Crystal, Case, Theory, Remark, Result
amorphous HfO2 between Ru(0001) electrodes, O atom (bonded to 2 Hf at 1.99 to 2.12 Å and 1 Ru at 2.30 Å; 1.9 Å into the amorphous HfO2 from the electrode's outer plane) in a stack, PBEsol ΔSCF on r2SCAN geometries, "atoms' shifts narrowly missed their lab check; one small model of the interface; the stack has a lower, rebuilt form; the shift's zero is unsure by a few tenths of an eV", "O 1s BE shift (reference: mean peak position in amorphous HfO₂, 3–5.5 Å from the metal) 0.12 eV; initial-state O 1s CLS relative to the average line 3 to 5.5 Å into the amorphous HfO₂ from the metal 0.98 eV; O 1s final-state shift vs. the mean BE in a-HfO₂ at 3–5.5 Å from the metal -0.86 eV"
Ti(NH₂)(HF)F* dissociation into Ti(NH₂)F* and HF* on the N/Ti-terminated TiN(100) surface, -, RPBE//rev-vdW-DF2, freeing the products takes more than this barrier; a reactant or product has no intact minimum, E_a from the adsorbed reactant 0.06 eV
Si(001)-(2×1) with all other surface sites capped by H, "reaction SiHCl3(g) → SiHCl2* + Cl* (dissociative adsorption) at the two atoms of one dimer (bare Si and bare Si), 2.36 nm² cell", transition-state theory on rev-vdW-DF2//r2SCAN+rVV10, r2SCAN+rVV10 missed its lab check on barriers, "lg(r/s⁻¹) per free surface site, gas → TS, 1 Torr, 400 °C 1.9; lg(r/s⁻¹) per free surface site, gas → TS, 1 Torr, 600 °C 1.8; lg(r/s⁻¹) per free surface site, gas → TS, 1 Torr, 800 °C 1.8; lg(r/s⁻¹) per free surface site, gas → TS, 1 Torr, 1000 °C 1.8; lg(k/s⁻¹), adsorbed state → TS, at 400 °C 10.4; lg(k/s⁻¹), adsorbed state → TS, at 600 °C 10.7"
splitting of chemisorbed AlH(CH₃)₂Cl into adsorbed Al(CH₃)₂Cl and a hydrogen adatom on Al-terminated RuAl(100), -, RPBE//rev-vdW-DF2, -, E_a from the adsorbed reactant 0.60 eV